Calculated properties

## bare W(100), one impact of a neutral 8 eV He atom, incident along the normal, on a line that passes 1.29 Å from W at the top and 1.64 Å from W at the top, slab at 0 K
RPBE molecular dynamics results
remark: not checked against measurements; the slab relaxed to another structure in this functional; one trajectory, not a mean
greatest depth of the He (below the host's highest atom, negative above it): 0.33 Å
greatest recoil energy of any of the slab's atoms: 0.46 eV